bare CoSi2(111), ending in a Si-Co-Si trilayer, reaction Hf(NMe2)4 → Hf(NMe2)3* + NMe2* (Hf(NMe2)4 = tetrakis(dimethylamido)hafnium) at a full inhibitor layer of butanethiol (bound by BuSH → C4H9S* + H*; 3.6 per nm²), 1.10 nm² cell, gas at 10 Pa | transition-state theory on rev-vdW-DF2//r2SCAN+rVV10 (remark: not checked against measurements; a surface atom is drawn up, over an unknown barrier; from a constrained structure, not a true saddle; the final products' energy is unknown; with estimated vibrations) | log10 of the net rate per site in s⁻¹, ignoring competing reactions (150 °C) -64.3 | log10 of the net rate per site in s⁻¹, ignoring competing reactions (250 °C) -53.5 | log10 of the net rate per site in s⁻¹, ignoring competing reactions (350 °C) -46.2
aminated m-HfO2(001) (3.8 μ-NH2 and 3.8 μ-OH per nm²), reaction O-H* + HfCl4 → O-HfCl3* + HCl at a full inhibitor layer of butanethiol (bound by BuSH + NH2* → C4H9S* + NH3; 3.8 per nm²), less one molecule per cell,, lateral cell area 1.06 nm², under 10 Pa of gas | transition-state theory on optB88-vdW//r2SCAN+rVV10 (remark: not checked against measurements; no saddle was found; the products lie above the transition state; the slab has a lower form; with estimated vibrations) | log10 of the net rate per site in s⁻¹, ignoring competing reactions (150 °C) -2.8 | log10 of the net rate per site in s⁻¹, ignoring competing reactions (250 °C) 0.9 | log10 of the net rate per site in s⁻¹, ignoring competing reactions (350 °C) 3.3
bare Mo(110), reaction Al(iBu)3 → Al(iBu)2* + iBu* (Al(iBu)3 = triisobutylaluminium) at a full inhibitor layer of aniline (bound by aniline → C6H6N* + ½ H2; 2.6 per nm²), 1.54 nm² cell, gas at 10 Pa | transition-state theory on rev-vdW-DF2//r2SCAN+rVV10 (remark: not checked against measurements; from a constrained structure, not a true saddle; the final products' energy is unknown; with estimated vibrations) | log10 of the net rate per site in s⁻¹, ignoring competing reactions (150 °C) -38.8 | log10 of the net rate per site in s⁻¹, ignoring competing reactions (250 °C) -32.1 | log10 of the net rate per site in s⁻¹, ignoring competing reactions (350 °C) -27.5
amorphous Si3N4 with 4.3 NH2 and 4.3 NH per nm², reaction Ru(acac)2(CO)2 → Ru(acac)2(CO)* + CO (Ru(acac)2(CO)2 = bis(acetylacetonato)dicarbonylruthenium), 2.33 nm² cell, gas at 10 Pa | transition-state theory on ωB97M-V//r2SCAN+rVV10 (remark: r2SCAN+rVV10 missed its lab check on sticking probabilities; its edge-sharing tetrahedra may be unusually reactive; one patch of a glass that a learned potential made; the saddle may be that of another motion; the slab has a lower form; with estimated vibrations) | log10 of the net rate per site in s⁻¹, ignoring competing reactions (150 °C) -10.2 | log10 of the net rate per site in s⁻¹, ignoring competing reactions (250 °C) -9.1 | log10 of the net rate per site in s⁻¹, ignoring competing reactions (350 °C) -8.4 | log10 of the net rate per site in s⁻¹, ignoring competing reactions (450 °C) -7.9
TiN(111), with a full layer of O in the places of the next N, and H on one O in three, reaction O-H* + CoCp(CO)2 → O-Co(CO)2* + CpH (CoCp(CO)2 = dicarbonyl(cyclopentadienyl)cobalt), 0.93 nm² cell, gas at 10 Pa | transition-state theory on r2SCAN+rVV10 (remark: this method missed its lab check on sticking probabilities; a structure isn't fully relaxed; an approximate top, which may be no true saddle; its electronic state is in doubt; the path was followed in a higher electronic state) | log10 of the net rate per site in s⁻¹, ignoring competing reactions (150 °C) -1.8 | log10 of the net rate per site in s⁻¹, ignoring competing reactions (250 °C) -1.0 | log10 of the net rate per site in s⁻¹, ignoring competing reactions (350 °C) -0.6 | log10 of the net rate per site in s⁻¹, ignoring competing reactions (450 °C) -0.4
amorphous Al2O3 with 7.2 OH per nm² after the reaction O-H* + Ru(EtCp)(NC4H4) → O-Ru(EtCp)* + pyrrole, reaction Ru(EtCp)* + H2 → RuH(EtCp)* + H* (with that H on an atom that held the fragment), lateral cell area 1.11 nm², under 10 Pa of gas | transition-state theory on HSE06-D3(BJ)//r2SCAN+rVV10 (remark: not checked against measurements; one patch of a glass that a learned potential made; the precursor's own reaction is doubtful; the product can fall back, so it assumes a further step that takes 1 s; the reference surface relaxed to a lower form; the slab has a lower form) | log10 of the net rate per site in s⁻¹, ignoring competing reactions (150 °C) -19.5 | log10 of the net rate per site in s⁻¹, ignoring competing reactions (250 °C) -17.9 | log10 of the net rate per site in s⁻¹, ignoring competing reactions (350 °C) -16.7 | log10 of the net rate per site in s⁻¹, ignoring competing reactions (450 °C) -15.9
hydroxylated hexagonal La2O3(0001) (10.0 OH/nm²), reaction Ru(dmbd)(CO)3 → RuC9H10O3* (in which the surface's O-H bond parts; Ru(dmbd)(CO)3 = tricarbonyl(2,3-dimethylbutadiene)ruthenium), lateral cell area 1.20 nm², under 10 Pa of gas | transition-state theory on rev-vdW-DF2//r2SCAN+rVV10 (remark: this method missed its lab check on sticking probabilities; the product can fall back, so it assumes a further step that takes 1 s; the slab has a lower form; the surface has many forms, and lower ones may exist) | log10 of the net rate per site in s⁻¹, ignoring competing reactions (150 °C) -5.0 | log10 of the net rate per site in s⁻¹, ignoring competing reactions (250 °C) -7.2 | log10 of the net rate per site in s⁻¹, ignoring competing reactions (350 °C) -8.7 | log10 of the net rate per site in s⁻¹, ignoring competing reactions (450 °C) -9.8
bare Co(0001) surface, reaction Ru(EtCp)2 → C14H17Ru* + H* (by C-H scission; Ru(EtCp)2 = bis(ethylcyclopentadienyl)ruthenium) at a full inhibitor layer of trimethoxy(propyl)silane (bound by Si(nPr)(OMe)3 → SiC6H15O3* + ½ H2; 1.4 per nm²), lateral cell area 1.47 nm², under 10 Pa of gas | transition-state theory on optB88-vdW//r2SCAN+rVV10 (remark: not checked against measurements; an unconfirmed saddle; assumes that the H is carried off; the inhibitors move aside, over an unknown barrier; with estimated vibrations) | log10 of the net rate per site in s⁻¹, ignoring competing reactions (150 °C) 2.0 | log10 of the net rate per site in s⁻¹, ignoring competing reactions (250 °C) 1.4 | log10 of the net rate per site in s⁻¹, ignoring competing reactions (350 °C) 1.0
O-Ru(C5H5)(CO)2*-bearing amorphous Ta2O5 (4.7 OH per nm²) from O-H* + Ru(C5H5)(C2H5)(CO)2 → O-Ru(C5H5)(CO)2* + C2H6, reaction Ru(C5H5)(CO)2* + H2 → RuH(C5H5)(CO)2* + H* (with that H on an atom that held the fragment, and then RuC7H6O2 leaves to the gas), lateral cell area 1.27 nm², under 10 Pa of gas | transition-state theory on HSE06-D3(BJ)//r2SCAN+rVV10 (remark: not checked against measurements; an upper limit; one patch of a glass that a learned potential made; the slab has a lower form) | log10 of the net rate per site in s⁻¹, ignoring competing reactions (150 °C) -11.6 | log10 of the net rate per site in s⁻¹, ignoring competing reactions (250 °C) -8.7 | log10 of the net rate per site in s⁻¹, ignoring competing reactions (350 °C) -6.7 | log10 of the net rate per site in s⁻¹, ignoring competing reactions (450 °C) -5.3
bare Cu(111) surface, reaction Ru(tmm)(CO)3 → Ru(tmm)(CO)2* + CO* (Ru(tmm)(CO)3 = tricarbonyl(trimethylenemethane)ruthenium) at a full inhibitor layer of thiophene (bound by thiophene → C4H3S* + ½ H2; 4.7 per nm²), less one molecule per cell,, lateral cell area 1.48 nm², under 10 Pa of gas | transition-state theory on optB88-vdW//r2SCAN+rVV10 (remark: not checked against measurements; from a constrained structure, not a true saddle; the inhibitors move aside, over an unknown barrier; with estimated vibrations) | log10 of the net rate per site in s⁻¹, ignoring competing reactions (150 °C) -20.0 | log10 of the net rate per site in s⁻¹, ignoring competing reactions (250 °C) -16.4 | log10 of the net rate per site in s⁻¹, ignoring competing reactions (350 °C) -13.9
hydrogen-passivated Si0.5Ge0.5(100)-(2×1) surface with a single H on every dimer atom, reaction Ge-H* + Si3H8 → Ge-SiH3* + SiH3(SiH3), lateral cell area 1.22 nm², under 10 Pa of gas | transition-state theory on r2SCAN+rVV10 (remark: this method missed its lab check on sticking probabilities; one random arrangement of the alloy; with estimated vibrations) | log10 of the net rate per site in s⁻¹, ignoring competing reactions (150 °C) -21.1 | log10 of the net rate per site in s⁻¹, ignoring competing reactions (250 °C) -17.3 | log10 of the net rate per site in s⁻¹, ignoring competing reactions (350 °C) -14.6 | log10 of the net rate per site in s⁻¹, ignoring competing reactions (450 °C) -12.6
bare Ru(0001) surface, reaction TaCl5 → TaCl4* + Cl* at a full inhibitor layer of butanethiol (bound by BuSH → C4H9S* + ½ H2; 5.7 per nm²), lateral cell area 1.57 nm², under 10 Pa of gas | transition-state theory on rev-vdW-DF2//r2SCAN+rVV10 (remark: not checked against measurements; an unconfirmed saddle; the inhibitors move aside, over an unknown barrier; the product can fall back, so it assumes a further step that takes 1 s; with estimated vibrations) | log10 of the net rate per site in s⁻¹, ignoring competing reactions (250 °C) -26.2 | log10 of the net rate per site in s⁻¹, ignoring competing reactions (400 °C) -23.4 | log10 of the net rate per site in s⁻¹, ignoring competing reactions (550 °C) -21.6
α-cristobalite SiO2(101) with 4.9 Si-H per nm², reaction Si-H* + Mo(PhEt)2 → Si-Mo(PhEt)(PhEt·H)* (Mo(PhEt)2 = bis(ethylbenzene)molybdenum), 1.63 nm² cell, gas at 10 Pa | transition-state theory on rev-vdW-DF2//r2SCAN+rVV10 (remark: this method missed its lab check on sticking probabilities; a lower path may exist; the path runs on past a lower product; the product can fall back, so it assumes a further step that takes 1 s; the saddle may be that of another motion; with estimated vibrations) | log10 of the net rate per site in s⁻¹, ignoring competing reactions (150 °C) -23.8 | log10 of the net rate per site in s⁻¹, ignoring competing reactions (250 °C) -21.8 | log10 of the net rate per site in s⁻¹, ignoring competing reactions (350 °C) -20.5 | log10 of the net rate per site in s⁻¹, ignoring competing reactions (450 °C) -19.5
AlN(0001), with NH2 on three in four of the top Al atoms and NH3 on the rest, carrying the product of N-H* + MoO2(acac)2 → N-MoO(OH)(acac)2*, reaction MoO(OH)(acac)2* + H2 → (MoO(OH)(acac)2·H2)* (with its H-H bond parted), lateral cell area 1.00 nm², under 10 Pa of gas | transition-state theory on rev-vdW-DF2//r2SCAN+rVV10 (remark: not checked against measurements; its electronic state is in doubt; the path was followed in a higher electronic state; the polar slab has an unscreened field; the precursor's own reaction is doubtful; the product can fall back, so it assumes a further step that takes 1 s; the reference surface relaxed to a lower form; with estimated vibrations) | log10 of the net rate per site in s⁻¹, ignoring competing reactions (150 °C) -14.3 | log10 of the net rate per site in s⁻¹, ignoring competing reactions (250 °C) -12.8 | log10 of the net rate per site in s⁻¹, ignoring competing reactions (350 °C) -12.4 | log10 of the net rate per site in s⁻¹, ignoring competing reactions (450 °C) -12.1
disordered RuO2 layer on Ru(0001), with 3.8 OH per nm² (a model of ruthenium's native oxide), reaction O-H* + Ru(EtCp)2 → O-Ru(EtCp)* + EtCpH (Ru(EtCp)2 = bis(ethylcyclopentadienyl)ruthenium), 1.57 nm² cell, gas at 10 Pa | transition-state theory on rev-vdW-DF2//r2SCAN+rVV10 (remark: this method missed its lab check on sticking probabilities; a by-product's leaving isn't counted; a lower path may exist; an upper limit; its electronic state is in doubt; one patch of a glass that a learned potential made; the product can fall back, so it assumes a further step that takes 1 s; with estimated vibrations) | log10 of the net rate per site in s⁻¹, ignoring competing reactions (150 °C) -9.6 | log10 of the net rate per site in s⁻¹, ignoring competing reactions (250 °C) -7.6 | log10 of the net rate per site in s⁻¹, ignoring competing reactions (350 °C) -6.2 | log10 of the net rate per site in s⁻¹, ignoring competing reactions (450 °C) -5.2
a-WO3 with 4.1 OH/nm² (W native oxide model), reaction O-H* + MoO2Cl2 → O-MoO2Cl* + HCl at a full inhibitor layer of butylphosphonic acid (bound by BuPO3H2 + OH* → PC4H10O3* + H2O; 1.4 per nm²), lateral cell area 1.46 nm², under 10 Pa of gas | transition-state theory on optB88-vdW//r2SCAN+rVV10 (remark: not checked against measurements; an unconfirmed saddle; one patch of a glass that a learned potential made; with estimated vibrations) | log10 of the net rate per site in s⁻¹, ignoring competing reactions (250 °C) 2.2 | log10 of the net rate per site in s⁻¹, ignoring competing reactions (400 °C) 1.5 | log10 of the net rate per site in s⁻¹, ignoring competing reactions (550 °C) 1.1